Calculated properties

When orthorhombic Si5Ge4Sn (Imm2) (at 4 GPa) is calculated with GAM (remark: doubtful: the gap is so narrow that the bands may be crossed or inverted), the calculated Eg is 0.14 eV.

When Co8Ag (I4/mmm) is calculated with PBEsol (remark: without LO-TO splitting), the maximum zone-center phonon frequency (no LO-TO splitting) is 340 cm^-1.

We ran r²SCAN+rVV10 on trigonal Pt3MoSi5 (P3m1) and found that its average volume per atom is 16.1 Å³ per atom.

We ran PBEsol on tetragonal Zr2CaBaO6 (P4/mmm) and found that its calculated Eg is 3.21 eV.

When Ti3Co4Pt (R-3m) is calculated with r2SCAN, the stiffness matrix element C33 is 339.8 GPa, the stiffness matrix element C44 is 62.29 GPa, the VRH Poisson's ratio is 0.352, the longitudinal sound velocity vl (polycrystalline) is 5.730 km s⁻¹, the speed of sound (shear waves, polycrystal) is 2.736 km s⁻¹ and the Debye temperature (elastic) is 393.8 K.

When vacancy-ordered double perovskite Cs2TeCl6 (Fm-3m) is calculated with r2SCAN, the bulk elastic modulus is 12 GPa.

We ran MACE-MPA-0 (machine-learned potential) on La4CuPdSn8 (Cm) and found that its ΔHf is -0.68 eV atom⁻¹.

We ran PBEsol on monoclinic VNb4TaC3 (Cm) and found that its average volume per atom is 13.3 Å³ per atom.

When tetragonal CdAs2 (I4122) (+1% biaxial strain in the (110) plane) is calculated with mBEEF, the average volume per atom is 26.1 Å³ per atom.

When Zn2Sb2O7 (C2/m) (+2.4% uniaxial strain along [001]) is calculated with AK13, the hole effective mass (harmonic mean over directions) is 3.437 m_e.

When orthorhombic Ni2MgO5 (Cmcm) (spins ferromagnetic) is calculated with vdW-DF, the average DOS within approximately ±0.4 eV of the Fermi level is 0.480 states/eV per atom, the spin polarisation near the Fermi level is -24.71 % and the maximum site-projected spin moment is 0.971 Bohr magnetons.

When tetragonal NiPtFe3Mn3 (P4mm) is calculated with PET-OMat-S (machine-learned potential), the stiffness matrix element C44 is 113.3 GPa, the VRH Poisson's ratio is 0.076, the longitudinal sound velocity vl (polycrystalline) is 4.030 km s⁻¹, the speed of sound (shear waves, polycrystal) is 2.731 km s⁻¹ and the Debye temperature (elastic) is 388.6 K.

We ran r2SCAN on monoclinic Cs2Ge2Se5 (P21/c) and found that its average volume per atom is 39.0 Å³ per atom.

When tetragonal Al5Ru2Co2Rh (P4/mmm) is calculated with optB88-vdW (remark: doubtful), the average DOS within approximately ±0.2 eV of the Fermi level is 0.493 states/eV per atom.

We ran MACE-MPA-0 (machine-learned potential) on hexagonal BiHgBa (P63/mmc) and found that its average volume per atom is 37.1 Å³ per atom.

We ran SevenNet-l3i5 (machine-learned potential) on orthorhombic Zn2Mg2CsAs3 (Pmmm) (remark: without LO-TO splitting) and found that its maximum zone-center phonon frequency (no LO-TO splitting) is 262 cm^-1.